Relaxed structures from a DFT study of these cases:
- a 2-atom Zn cluster on Cu(111)
- a single Zn adatom on Cu(111)
- a 3-atom Zn cluster on Cu(111)
- a 4-atom Zn cluster on Cu(111)
- a 5-atom Zn cluster on Cu(111)
- a 6-atom Zn cluster on Cu(111)

They can include metastable forms and reference structures, such as a clean host or a free molecule. Learned potentials proposed many of the starting structures, and made any amorphous part.

A slab (Cu64Zn3), relaxed in r2SCAN+rVV10 with the first 32 atoms held:
67
Lattice="10.0709 0 0 5.0354 8.7217 0 0 0 24.7" pbc="T T F"
Cu 1.259 0.727 2
Cu 3.777 0.727 2
Cu 6.294 0.727 2
Cu 8.812 0.727 2
Cu 2.518 2.907 2
Cu 5.035 2.907 2
Cu 7.553 2.907 2
Cu 10.071 2.907 2
Cu 3.777 5.088 2
Cu 6.294 5.088 2
Cu 8.812 5.088 2
Cu 11.33 5.088 2
Cu 5.035 7.268 2
Cu 7.553 7.268 2
Cu 10.071 7.268 2
Cu 12.589 7.268 2
Cu 2.518 1.454 4.056
Cu 5.035 1.454 4.056
Cu 7.553 1.454 4.056
Cu 10.071 1.454 4.056
Cu 3.777 3.634 4.056
Cu 6.294 3.634 4.056
Cu 8.812 3.634 4.056
Cu 11.33 3.634 4.056
Cu 5.035 5.814 4.056
Cu 7.553 5.814 4.056
Cu 10.071 5.814 4.056
Cu 12.589 5.814 4.056
Cu 6.294 7.995 4.056
Cu 8.812 7.995 4.056
Cu 11.33 7.995 4.056
Cu 13.848 7.995 4.056
Cu 0.005 0.003 6.114
Cu 5.04 0.001 6.094
Cu 7.554 -0.001 6.075
Cu 3.775 2.18 6.101
Cu 6.306 2.18 6.1
Cu 8.818 2.189 6.075
Cu 11.333 2.188 6.076
Cu 2.521 4.364 6.095
Cu 5.041 4.371 6.101
Cu 7.56 4.365 6.095
Cu 10.075 4.359 6.089
Cu 6.304 6.542 6.075
Cu 8.813 6.546 6.089
Cu 11.338 6.546 6.089
Cu 13.847 6.543 6.075
Cu 7.562 8.721 6.076
Cu 3.794 0.727 8.136
Cu 6.291 0.727 8.135
Cu 1.319 0.761 8.099
Cu 8.765 0.762 8.097
Cu 2.527 2.922 8.136
Cu 5.043 2.912 8.116
Cu 7.559 2.923 8.136
Cu 10.078 2.935 8.138
Cu 3.775 5.085 8.135
Cu 6.31 5.085 8.136
Cu 8.823 5.094 8.118
Cu 11.333 5.094 8.118
Cu 5.042 7.211 8.097
Cu 7.581 7.261 8.138
Cu 10.078 7.268 8.117
Cu 12.574 7.26 8.136
Zn 10.077 1.497 10.093
Zn 6.334 7.978 10.093
Zn 13.82 7.979 10.092

A slab (Cu64Zn3), relaxed in r2SCAN+rVV10 with the first 32 atoms held:
67
Lattice="10.0709 0 0 5.0354 8.7217 0 0 0 24.7" pbc="T T F"
Cu 1.259 0.727 2
Cu 3.777 0.727 2
Cu 6.294 0.727 2
Cu 8.812 0.727 2
Cu 2.518 2.907 2
Cu 5.035 2.907 2
Cu 7.553 2.907 2
Cu 10.071 2.907 2
Cu 3.777 5.088 2
Cu 6.294 5.088 2
Cu 8.812 5.088 2
Cu 11.33 5.088 2
Cu 5.035 7.268 2
Cu 7.553 7.268 2
Cu 10.071 7.268 2
Cu 12.589 7.268 2
Cu 2.518 1.454 4.056
Cu 5.035 1.454 4.056
Cu 7.553 1.454 4.056
Cu 10.071 1.454 4.056
Cu 3.777 3.634 4.056
Cu 6.294 3.634 4.056
Cu 8.812 3.634 4.056
Cu 11.33 3.634 4.056
Cu 5.035 5.814 4.056
Cu 7.553 5.814 4.056
Cu 10.071 5.814 4.056
Cu 12.589 5.814 4.056
Cu 6.294 7.995 4.056
Cu 8.812 7.995 4.056
Cu 11.33 7.995 4.056
Cu 13.848 7.995 4.056
Cu 10.065 0.001 6.084
Cu 3.771 2.177 6.086
Cu 6.293 2.181 6.085
Cu 8.81 2.177 6.072
Cu 11.319 2.174 6.093
Cu 5.034 4.361 6.087
Cu 7.555 4.358 6.084
Cu 10.064 4.362 6.08
Cu 12.583 4.358 6.086
Cu 3.776 6.541 6.087
Cu 6.294 6.543 6.083
Cu 8.805 6.536 6.098
Cu 11.327 6.541 6.086
Cu 7.551 8.715 6.084
Cu 10.07 8.72 6.088
Cu 12.585 8.72 6.09
Cu 1.29 0.723 8.122
Cu 3.781 0.723 8.114
Cu 6.282 0.729 8.128
Cu 8.78 0.721 8.109
Cu 2.518 2.908 8.112
Cu 5.024 2.905 8.115
Cu 7.521 2.929 8.119
Cu 10.08 2.933 8.114
Cu 3.768 5.077 8.114
Cu 6.286 5.082 8.111
Cu 8.807 5.083 8.14
Cu 11.327 5.092 8.114
Cu 5.041 7.224 8.12
Cu 7.548 7.265 8.14
Cu 10.066 7.264 8.114
Cu 12.584 7.259 8.125
Zn 8.757 2.202 10.059
Zn 5.006 8.66 10.057
Zn 8.418 3.088 12.352

A slab (Cu64Zn3), relaxed in RPBE with the first 32 atoms held:
67
Lattice="10.3891 0 0 5.1946 8.9972 0 0 0 25.4805" pbc="T T F"
Cu 1.299 0.75 2.063
Cu 3.896 0.75 2.063
Cu 6.493 0.75 2.063
Cu 9.091 0.75 2.063
Cu 2.598 2.999 2.063
Cu 5.194 2.999 2.063
Cu 7.792 2.999 2.063
Cu 10.389 2.999 2.063
Cu 3.896 5.249 2.063
Cu 6.493 5.249 2.063
Cu 9.091 5.249 2.063
Cu 11.688 5.249 2.063
Cu 5.194 7.498 2.063
Cu 7.792 7.498 2.063
Cu 10.389 7.498 2.063
Cu 12.987 7.498 2.063
Cu 2.598 1.5 4.184
Cu 5.194 1.5 4.184
Cu 7.792 1.5 4.184
Cu 10.389 1.5 4.184
Cu 3.896 3.749 4.184
Cu 6.493 3.749 4.184
Cu 9.091 3.749 4.184
Cu 11.688 3.749 4.184
Cu 5.194 5.998 4.184
Cu 7.792 5.998 4.184
Cu 10.389 5.998 4.184
Cu 12.987 5.998 4.184
Cu 6.493 8.248 4.184
Cu 9.091 8.248 4.184
Cu 11.688 8.248 4.184
Cu 14.286 8.248 4.184
Cu -0.001 0 6.305
Cu 3.889 2.245 6.28
Cu 6.499 2.245 6.28
Cu 9.092 2.251 6.263
Cu 11.685 2.251 6.263
Cu 5.194 4.505 6.28
Cu 7.794 4.5 6.274
Cu 10.389 4.489 6.275
Cu 12.983 4.5 6.274
Cu 6.495 6.749 6.263
Cu 14.282 6.749 6.263
Cu 9.082 6.752 6.274
Cu 11.695 6.752 6.274
Cu 7.792 8.994 6.263
Cu 10.389 8.994 6.274
Cu 12.986 8.994 6.263
Cu 3.908 0.748 8.372
Cu 6.48 0.748 8.372
Cu 1.348 0.778 8.357
Cu 9.04 0.778 8.357
Cu 2.601 3.01 8.372
Cu 5.194 2.999 8.355
Cu 7.787 3.01 8.372
Cu 10.389 3.016 8.392
Cu 3.888 5.238 8.372
Cu 6.5 5.238 8.372
Cu 9.093 5.25 8.358
Cu 11.684 5.25 8.358
Cu 5.194 7.44 8.357
Cu 7.806 7.489 8.391
Cu 10.388 7.494 8.358
Cu 12.971 7.489 8.392
Zn 6.543 8.218 10.45
Zn 10.389 1.557 10.45
Zn 14.234 8.218 10.45

A slab (Cu64Zn3), relaxed in PBEsol with the first 32 atoms held:
67
Lattice="10.08 0 0 5.04 8.7295 0 0 0 24.7222" pbc="T T F"
Cu 1.26 0.728 2.002
Cu 3.78 0.728 2.002
Cu 6.3 0.728 2.002
Cu 8.82 0.728 2.002
Cu 2.52 2.91 2.002
Cu 5.04 2.91 2.002
Cu 7.56 2.91 2.002
Cu 10.08 2.91 2.002
Cu 3.78 5.093 2.002
Cu 6.3 5.093 2.002
Cu 8.82 5.093 2.002
Cu 11.34 5.093 2.002
Cu 5.04 7.275 2.002
Cu 7.56 7.275 2.002
Cu 10.08 7.275 2.002
Cu 12.6 7.275 2.002
Cu 2.52 1.455 4.06
Cu 5.04 1.455 4.06
Cu 7.56 1.455 4.06
Cu 10.08 1.455 4.06
Cu 3.78 3.637 4.06
Cu 6.3 3.637 4.06
Cu 8.82 3.637 4.06
Cu 11.34 3.637 4.06
Cu 5.04 5.819 4.06
Cu 7.56 5.819 4.06
Cu 10.08 5.819 4.06
Cu 12.6 5.819 4.06
Cu 6.3 8.002 4.06
Cu 8.82 8.002 4.06
Cu 11.34 8.002 4.06
Cu 13.861 8.002 4.06
Cu 0.005 0.003 6.119
Cu 5.045 0.001 6.099
Cu 7.561 -0.001 6.08
Cu 3.778 2.182 6.106
Cu 6.311 2.182 6.105
Cu 8.826 2.191 6.08
Cu 11.343 2.19 6.081
Cu 2.523 4.368 6.1
Cu 5.045 4.375 6.106
Cu 7.567 4.369 6.1
Cu 10.085 4.363 6.094
Cu 6.31 6.548 6.08
Cu 13.86 6.548 6.08
Cu 8.821 6.552 6.094
Cu 11.348 6.552 6.094
Cu 7.568 8.729 6.081
Cu 3.798 0.728 8.142
Cu 6.297 0.728 8.141
Cu 1.32 0.762 8.105
Cu 8.773 0.762 8.103
Cu 2.529 2.925 8.142
Cu 5.048 2.914 8.123
Cu 7.566 2.925 8.142
Cu 10.087 2.938 8.144
Cu 3.779 5.089 8.141
Cu 6.316 5.09 8.142
Cu 8.831 5.099 8.125
Cu 11.343 5.098 8.124
Cu 5.047 7.217 8.103
Cu 7.588 7.267 8.144
Cu 10.087 7.274 8.124
Cu 12.586 7.266 8.143
Zn 10.086 1.498 10.101
Zn 6.34 7.985 10.101
Zn 13.832 7.986 10.1

A slab (Cu64Zn3), relaxed in RPBE with the first 32 atoms held:
67
Lattice="10.3891 0 0 5.1946 8.9972 0 0 0 25.4805" pbc="T T F"
Cu 1.299 0.75 2.063
Cu 3.896 0.75 2.063
Cu 6.493 0.75 2.063
Cu 9.091 0.75 2.063
Cu 2.598 2.999 2.063
Cu 5.194 2.999 2.063
Cu 7.792 2.999 2.063
Cu 10.389 2.999 2.063
Cu 3.896 5.249 2.063
Cu 6.493 5.249 2.063
Cu 9.091 5.249 2.063
Cu 11.688 5.249 2.063
Cu 5.194 7.498 2.063
Cu 7.792 7.498 2.063
Cu 10.389 7.498 2.063
Cu 12.987 7.498 2.063
Cu 2.598 1.5 4.184
Cu 5.194 1.5 4.184
Cu 7.792 1.5 4.184
Cu 10.389 1.5 4.184
Cu 3.896 3.749 4.184
Cu 6.493 3.749 4.184
Cu 9.091 3.749 4.184
Cu 11.688 3.749 4.184
Cu 5.194 5.998 4.184
Cu 7.792 5.998 4.184
Cu 10.389 5.998 4.184
Cu 12.987 5.998 4.184
Cu 6.493 8.248 4.184
Cu 9.091 8.248 4.184
Cu 11.688 8.248 4.184
Cu 14.286 8.248 4.184
Cu 5.197 0.001 6.271
Cu 7.795 0.003 6.281
Cu 10.385 0.005 6.273
Cu 3.893 2.249 6.27
Cu 9.092 2.247 6.264
Cu 11.676 2.245 6.286
Cu 6.499 2.254 6.275
Cu 2.596 4.497 6.27
Cu 5.196 4.5 6.271
Cu 7.798 4.493 6.275
Cu 10.385 4.499 6.27
Cu 9.087 6.746 6.277
Cu 11.689 6.75 6.27
Cu 3.901 6.75 6.275
Cu 6.493 6.754 6.272
Cu 7.791 8.993 6.269
Cu 1.331 0.744 8.372
Cu 9.069 0.748 8.376
Cu 3.904 0.75 8.358
Cu 6.486 0.754 8.371
Cu 2.599 3.001 8.358
Cu 5.188 3 8.358
Cu 7.773 3.019 8.38
Cu 10.393 3.027 8.379
Cu 3.893 5.242 8.358
Cu 6.491 5.245 8.357
Cu 9.091 5.252 8.38
Cu 11.691 5.255 8.356
Cu 5.204 7.466 8.376
Cu 7.795 7.497 8.378
Cu 10.39 7.499 8.357
Cu 12.986 7.493 8.368
Zn 9.01 2.281 10.432
Zn 5.182 8.911 10.43
Zn 8.516 2.796 12.999

A slab (Cu64Zn3), relaxed in PBEsol with the first 32 atoms held:
67
Lattice="10.08 0 0 5.04 8.7295 0 0 0 24.7222" pbc="T T F"
Cu 1.26 0.728 2.002
Cu 3.78 0.728 2.002
Cu 6.3 0.728 2.002
Cu 8.82 0.728 2.002
Cu 2.52 2.91 2.002
Cu 5.04 2.91 2.002
Cu 7.56 2.91 2.002
Cu 10.08 2.91 2.002
Cu 3.78 5.093 2.002
Cu 6.3 5.093 2.002
Cu 8.82 5.093 2.002
Cu 11.34 5.093 2.002
Cu 5.04 7.275 2.002
Cu 7.56 7.275 2.002
Cu 10.08 7.275 2.002
Cu 12.6 7.275 2.002
Cu 2.52 1.455 4.06
Cu 5.04 1.455 4.06
Cu 7.56 1.455 4.06
Cu 10.08 1.455 4.06
Cu 3.78 3.637 4.06
Cu 6.3 3.637 4.06
Cu 8.82 3.637 4.06
Cu 11.34 3.637 4.06
Cu 5.04 5.819 4.06
Cu 7.56 5.819 4.06
Cu 10.08 5.819 4.06
Cu 12.6 5.819 4.06
Cu 6.3 8.002 4.06
Cu 8.82 8.002 4.06
Cu 11.34 8.002 4.06
Cu 13.861 8.002 4.06
Cu 10.074 0.001 6.089
Cu 3.775 2.179 6.091
Cu 6.299 2.183 6.09
Cu 8.818 2.179 6.077
Cu 11.329 2.176 6.098
Cu 5.038 4.364 6.092
Cu 7.562 4.362 6.089
Cu 10.073 4.366 6.085
Cu 12.594 4.362 6.091
Cu 3.779 6.547 6.092
Cu 6.299 6.549 6.088
Cu 8.813 6.542 6.103
Cu 11.337 6.547 6.091
Cu 7.558 8.723 6.089
Cu 10.079 8.728 6.093
Cu 12.596 8.728 6.095
Cu 1.291 0.724 8.129
Cu 3.784 0.724 8.12
Cu 6.288 0.73 8.134
Cu 8.788 0.721 8.116
Cu 2.52 2.91 8.119
Cu 5.028 2.908 8.121
Cu 7.528 2.931 8.125
Cu 10.089 2.936 8.12
Cu 3.771 5.082 8.121
Cu 6.292 5.087 8.117
Cu 8.815 5.088 8.147
Cu 11.337 5.096 8.12
Cu 5.045 7.231 8.127
Cu 7.555 7.271 8.146
Cu 10.075 7.271 8.12
Cu 12.595 7.265 8.131
Zn 8.765 2.204 10.066
Zn 5.01 8.667 10.065
Zn 8.425 3.091 12.362

A slab (Cu64Zn4), relaxed in r2SCAN+rVV10 with the first 32 atoms held:
68
Lattice="10.0709 0 0 5.0354 8.7217 0 0 0 24.7" pbc="T T F"
Cu 1.259 0.727 2
Cu 3.777 0.727 2
Cu 6.294 0.727 2
Cu 8.812 0.727 2
Cu 2.518 2.907 2
Cu 5.035 2.907 2
Cu 7.553 2.907 2
Cu 10.071 2.907 2
Cu 3.777 5.088 2
Cu 6.294 5.088 2
Cu 8.812 5.088 2
Cu 11.33 5.088 2
Cu 5.035 7.268 2
Cu 7.553 7.268 2
Cu 10.071 7.268 2
Cu 12.589 7.268 2
Cu 2.518 1.454 4.056
Cu 5.035 1.454 4.056
Cu 7.553 1.454 4.056
Cu 10.071 1.454 4.056
Cu 3.777 3.634 4.056
Cu 6.294 3.634 4.056
Cu 8.812 3.634 4.056
Cu 11.33 3.634 4.056
Cu 5.035 5.814 4.056
Cu 7.553 5.814 4.056
Cu 10.071 5.814 4.056
Cu 12.589 5.814 4.056
Cu 6.294 7.995 4.056
Cu 8.812 7.995 4.056
Cu 11.33 7.995 4.056
Cu 13.848 7.995 4.056
Cu 0.014 0.007 6.084
Cu 2.529 0.013 6.07
Cu 5.04 0.002 6.099
Cu 7.565 0.005 6.09
Cu 1.275 2.196 6.085
Cu 3.789 2.184 6.095
Cu 6.311 2.186 6.09
Cu 8.828 2.191 6.091
Cu 2.533 4.368 6.11
Cu 5.052 4.371 6.094
Cu 7.567 4.377 6.099
Cu 10.094 4.364 6.093
Cu 3.784 6.543 6.084
Cu 6.302 6.547 6.071
Cu 8.841 6.539 6.059
Cu 11.35 6.543 6.094
Cu 7.595 7.262 8.031
Cu 6.309 0.739 8.122
Cu 8.798 0.75 8.116
Cu 1.285 0.778 8.113
Cu 2.545 2.918 8.146
Cu 5.054 2.913 8.118
Cu 7.564 2.913 8.122
Cu 10.086 2.906 8.143
Cu 3.796 5.084 8.146
Cu 8.854 5.058 8.13
Cu 5.017 7.246 8.112
Cu 10.131 7.273 8.133
Cu 12.61 7.279 8.14
Cu 3.807 0.748 8.154
Cu 6.306 5.076 8.153
Cu 11.348 5.094 8.154
Zn 2.522 0.062 10.144
Zn 9.999 0.064 10.077
Zn 6.248 6.531 10.145
Zn 8.859 6.523 10.074

A slab (Cu64Zn4), relaxed in r2SCAN+rVV10 with the first 32 atoms held:
68
Lattice="10.0709 0 0 5.0354 8.7217 0 0 0 24.7" pbc="T T F"
Cu 1.259 0.727 2
Cu 3.777 0.727 2
Cu 6.294 0.727 2
Cu 8.812 0.727 2
Cu 2.518 2.907 2
Cu 5.035 2.907 2
Cu 7.553 2.907 2
Cu 10.071 2.907 2
Cu 3.777 5.088 2
Cu 6.294 5.088 2
Cu 8.812 5.088 2
Cu 11.33 5.088 2
Cu 5.035 7.268 2
Cu 7.553 7.268 2
Cu 10.071 7.268 2
Cu 12.589 7.268 2
Cu 2.518 1.454 4.056
Cu 5.035 1.454 4.056
Cu 7.553 1.454 4.056
Cu 10.071 1.454 4.056
Cu 3.777 3.634 4.056
Cu 6.294 3.634 4.056
Cu 8.812 3.634 4.056
Cu 11.33 3.634 4.056
Cu 5.035 5.814 4.056
Cu 7.553 5.814 4.056
Cu 10.071 5.814 4.056
Cu 12.589 5.814 4.056
Cu 6.294 7.995 4.056
Cu 8.812 7.995 4.056
Cu 11.33 7.995 4.056
Cu 13.848 7.995 4.056
Cu 0.007 0.005 6.094
Cu 2.518 0.006 6.083
Cu 7.559 0.004 6.099
Cu 1.264 2.181 6.093
Cu 3.78 2.207 6.061
Cu 6.291 2.179 6.106
Cu 8.815 2.186 6.101
Cu 5.039 4.365 6.106
Cu 7.558 4.372 6.102
Cu 10.079 4.36 6.097
Cu 12.589 4.367 6.095
Cu 6.279 6.534 6.061
Cu 8.831 6.538 6.067
Cu 11.337 6.543 6.094
Cu 13.851 6.55 6.097
Cu 10.087 8.716 6.069
Cu 3.804 0.777 8.026
Cu 7.535 7.231 8.025
Cu 8.815 0.732 8.137
Cu 2.515 2.946 8.142
Cu 7.56 2.911 8.125
Cu 10.077 2.914 8.14
Cu 3.779 5.099 8.124
Cu 8.831 5.066 8.143
Cu 11.335 5.094 8.14
Cu 10.102 7.26 8.149
Cu 12.596 7.275 8.137
Cu 1.239 0.75 8.152
Cu 6.323 0.734 8.156
Cu 5.043 2.923 8.156
Cu 6.296 5.087 8.154
Cu 5.018 7.271 8.152
Zn 4.906 0.098 10.098
Zn 2.655 1.448 10.089
Zn 8.68 6.563 10.09
Zn 6.43 7.914 10.095

A slab (Cu64Zn4), relaxed in r2SCAN+rVV10 with the first 32 atoms held:
68
Lattice="10.0709 0 0 5.0354 8.7217 0 0 0 24.7" pbc="T T F"
Cu 1.259 0.727 2
Cu 3.777 0.727 2
Cu 6.294 0.727 2
Cu 8.812 0.727 2
Cu 2.518 2.907 2
Cu 5.035 2.907 2
Cu 7.553 2.907 2
Cu 10.071 2.907 2
Cu 3.777 5.088 2
Cu 6.294 5.088 2
Cu 8.812 5.088 2
Cu 11.33 5.088 2
Cu 5.035 7.268 2
Cu 7.553 7.268 2
Cu 10.071 7.268 2
Cu 12.589 7.268 2
Cu 2.518 1.454 4.056
Cu 5.035 1.454 4.056
Cu 7.553 1.454 4.056
Cu 10.071 1.454 4.056
Cu 3.777 3.634 4.056
Cu 6.294 3.634 4.056
Cu 8.812 3.634 4.056
Cu 11.33 3.634 4.056
Cu 5.035 5.814 4.056
Cu 7.553 5.814 4.056
Cu 10.071 5.814 4.056
Cu 12.589 5.814 4.056
Cu 6.294 7.995 4.056
Cu 8.812 7.995 4.056
Cu 11.33 7.995 4.056
Cu 13.848 7.995 4.056
Cu 7.558 0.009 6.077
Cu 10.07 0.002 6.095
Cu 3.78 2.18 6.09
Cu 6.297 2.177 6.088
Cu 8.813 2.188 6.102
Cu 11.328 2.189 6.098
Cu 2.522 4.364 6.081
Cu 5.039 4.366 6.086
Cu 7.547 4.365 6.088
Cu 10.068 4.363 6.072
Cu 3.785 6.545 6.061
Cu 6.303 6.539 6.087
Cu 8.818 6.542 6.081
Cu 11.335 6.543 6.094
Cu 7.557 8.72 6.1
Cu 10.076 8.719 6.084
Cu 1.266 0.735 8.119
Cu 3.783 0.732 8.13
Cu 8.822 0.738 8.14
Cu 6.294 0.751 8.127
Cu 2.523 2.899 8.116
Cu 5.036 2.909 8.116
Cu 7.545 2.912 8.118
Cu 10.069 2.916 8.145
Cu 3.775 5.069 8.111
Cu 6.277 5.095 8.146
Cu 8.778 5.07 8.102
Cu 11.34 5.057 8.109
Cu 5.071 7.281 8.107
Cu 7.562 7.265 8.134
Cu 10.055 7.269 8.127
Cu 12.618 7.289 8.093
Zn 9.957 5.651 10.089
Zn 3.933 6.504 10.082
Zn 11.333 8.066 10.101
Zn 12.01 6.001 11.384

A slab (Cu64Zn4), relaxed in RPBE with the first 32 atoms held:
68
Lattice="10.3891 0 0 5.1946 8.9972 0 0 0 25.4805" pbc="T T F"
Cu 1.299 0.75 2.063
Cu 3.896 0.75 2.063
Cu 6.493 0.75 2.063
Cu 9.091 0.75 2.063
Cu 2.598 2.999 2.063
Cu 5.194 2.999 2.063
Cu 7.792 2.999 2.063
Cu 10.389 2.999 2.063
Cu 3.896 5.249 2.063
Cu 6.493 5.249 2.063
Cu 9.091 5.249 2.063
Cu 11.688 5.249 2.063
Cu 5.194 7.498 2.063
Cu 7.792 7.498 2.063
Cu 10.389 7.498 2.063
Cu 12.987 7.498 2.063
Cu 2.598 1.5 4.184
Cu 5.194 1.5 4.184
Cu 7.792 1.5 4.184
Cu 10.389 1.5 4.184
Cu 3.896 3.749 4.184
Cu 6.493 3.749 4.184
Cu 9.091 3.749 4.184
Cu 11.688 3.749 4.184
Cu 5.194 5.998 4.184
Cu 7.792 5.998 4.184
Cu 10.389 5.998 4.184
Cu 12.987 5.998 4.184
Cu 6.493 8.248 4.184
Cu 9.091 8.248 4.184
Cu 11.688 8.248 4.184
Cu 14.286 8.248 4.184
Cu 2.589 0 6.265
Cu 1.297 2.249 6.273
Cu 3.89 2.24 6.279
Cu 6.493 2.244 6.269
Cu 9.087 2.245 6.275
Cu 5.195 4.501 6.279
Cu 7.787 4.51 6.288
Cu 10.392 4.494 6.276
Cu 12.983 4.495 6.284
Cu 6.485 6.747 6.265
Cu 9.098 6.738 6.251
Cu 11.688 6.74 6.276
Cu 14.281 6.742 6.273
Cu 5.194 8.993 6.276
Cu 10.372 8.988 6.289
Cu 12.985 8.995 6.275
Cu 7.816 7.479 8.303
Cu 1.305 0.787 8.377
Cu 3.899 0.76 8.406
Cu 6.488 0.751 8.359
Cu 9.064 0.761 8.372
Cu 2.605 3.002 8.382
Cu 5.194 2.995 8.357
Cu 7.784 2.996 8.359
Cu 10.385 2.992 8.377
Cu 3.893 5.234 8.383
Cu 6.482 5.233 8.406
Cu 9.117 5.213 8.382
Cu 11.692 5.241 8.388
Cu 5.162 7.467 8.377
Cu 10.428 7.484 8.383
Cu 12.986 7.498 8.377
Zn 10.263 0.071 10.443
Zn 9.153 6.703 10.437
Zn 2.587 0.078 10.509
Zn 6.412 6.71 10.51

A slab (Cu64Zn4), relaxed in PBEsol with the first 32 atoms held:
68
Lattice="10.08 0 0 5.04 8.7295 0 0 0 24.7222" pbc="T T F"
Cu 1.26 0.728 2.002
Cu 3.78 0.728 2.002
Cu 6.3 0.728 2.002
Cu 8.82 0.728 2.002
Cu 2.52 2.91 2.002
Cu 5.04 2.91 2.002
Cu 7.56 2.91 2.002
Cu 10.08 2.91 2.002
Cu 3.78 5.093 2.002
Cu 6.3 5.093 2.002
Cu 8.82 5.093 2.002
Cu 11.34 5.093 2.002
Cu 5.04 7.275 2.002
Cu 7.56 7.275 2.002
Cu 10.08 7.275 2.002
Cu 12.6 7.275 2.002
Cu 2.52 1.455 4.06
Cu 5.04 1.455 4.06
Cu 7.56 1.455 4.06
Cu 10.08 1.455 4.06
Cu 3.78 3.637 4.06
Cu 6.3 3.637 4.06
Cu 8.82 3.637 4.06
Cu 11.34 3.637 4.06
Cu 5.04 5.819 4.06
Cu 7.56 5.819 4.06
Cu 10.08 5.819 4.06
Cu 12.6 5.819 4.06
Cu 6.3 8.002 4.06
Cu 8.82 8.002 4.06
Cu 11.34 8.002 4.06
Cu 13.861 8.002 4.06
Cu 0.014 0.007 6.089
Cu 2.531 0.013 6.075
Cu 5.045 0.002 6.104
Cu 7.572 0.005 6.095
Cu 1.276 2.198 6.09
Cu 3.792 2.186 6.1
Cu 6.317 2.188 6.095
Cu 8.836 2.193 6.096
Cu 2.536 4.372 6.115
Cu 5.056 4.375 6.099
Cu 7.574 4.381 6.104
Cu 10.103 4.368 6.098
Cu 3.788 6.548 6.089
Cu 8.849 6.545 6.064
Cu 11.36 6.549 6.099
Cu 6.308 6.553 6.076
Cu 7.602 7.269 8.037
Cu 6.314 0.74 8.128
Cu 1.286 0.778 8.119
Cu 8.806 0.75 8.122
Cu 5.059 2.916 8.125
Cu 7.571 2.915 8.128
Cu 10.095 2.909 8.149
Cu 8.862 5.062 8.136
Cu 5.022 7.252 8.118
Cu 10.14 7.279 8.139
Cu 12.621 7.286 8.147
Cu 3.811 0.749 8.16
Cu 2.548 2.921 8.152
Cu 3.8 5.088 8.153
Cu 6.312 5.081 8.159
Cu 11.358 5.098 8.16
Zn 10.008 0.064 10.085
Zn 8.867 6.528 10.082
Zn 2.524 0.062 10.152
Zn 6.254 6.537 10.153

A slab (Cu64Zn4), relaxed in RPBE with the first 32 atoms held:
68
Lattice="10.3891 0 0 5.1946 8.9972 0 0 0 25.4805" pbc="T T F"
Cu 1.299 0.75 2.063
Cu 3.896 0.75 2.063
Cu 6.493 0.75 2.063
Cu 9.091 0.75 2.063
Cu 2.598 2.999 2.063
Cu 5.194 2.999 2.063
Cu 7.792 2.999 2.063
Cu 10.389 2.999 2.063
Cu 3.896 5.249 2.063
Cu 6.493 5.249 2.063
Cu 9.091 5.249 2.063
Cu 11.688 5.249 2.063
Cu 5.194 7.498 2.063
Cu 7.792 7.498 2.063
Cu 10.389 7.498 2.063
Cu 12.987 7.498 2.063
Cu 2.598 1.5 4.184
Cu 5.194 1.5 4.184
Cu 7.792 1.5 4.184
Cu 10.389 1.5 4.184
Cu 3.896 3.749 4.184
Cu 6.493 3.749 4.184
Cu 9.091 3.749 4.184
Cu 11.688 3.749 4.184
Cu 5.194 5.998 4.184
Cu 7.792 5.998 4.184
Cu 10.389 5.998 4.184
Cu 12.987 5.998 4.184
Cu 6.493 8.248 4.184
Cu 9.091 8.248 4.184
Cu 11.688 8.248 4.184
Cu 14.286 8.248 4.184
Cu 7.791 0.002 6.267
Cu 3.895 2.245 6.271
Cu 6.491 2.243 6.273
Cu 9.086 2.253 6.28
Cu 11.68 2.252 6.278
Cu 5.192 4.504 6.272
Cu 7.788 4.506 6.28
Cu 10.382 4.5 6.263
Cu 12.984 4.502 6.271
Cu 6.492 6.745 6.278
Cu 9.095 6.746 6.274
Cu 11.688 6.75 6.287
Cu 14.285 6.752 6.253
Cu 7.788 8.992 6.281
Cu 10.388 8.988 6.274
Cu 15.577 8.989 6.284
Cu 1.297 0.749 8.359
Cu 3.891 0.75 8.368
Cu 6.484 0.77 8.368
Cu 9.093 0.758 8.376
Cu 2.595 2.985 8.353
Cu 5.187 2.997 8.355
Cu 7.78 3.001 8.36
Cu 10.382 2.997 8.38
Cu 3.886 5.231 8.363
Cu 6.474 5.249 8.386
Cu 9.065 5.233 8.376
Cu 11.692 5.218 8.361
Cu 5.209 7.499 8.38
Cu 7.789 7.492 8.375
Cu 10.37 7.492 8.398
Cu 12.999 7.514 8.365
Zn 10.295 5.8 10.462
Zn 4.034 6.683 10.451
Zn 11.653 8.392 10.468
Zn 12.365 6.289 11.917
